Calculated properties

| Compound | Space group | Case | Theory | Calculated band gap [eV] | expt. |
|---|---|---|---|---|---|
| Li3YAs2 | P-3m1 | on the lattice of Li3AcAs2 | DFT (PBEsol) | 0.3 | - |
| Si2CGe | Cm | -1.5% biaxial strain in the (001) plane | DFT (r2SCAN) | 0.0 | - |
| C14H12N2Se4 | P-1 | at 2 GPa | DFT-LDA | 0.3 | - |
| Mg2SiO4 | C2/m | - | TPSS | 4.2 | Mg2SiO4 (forsterite, olivine, Pnma): band gap 8.8 eV (approximate) |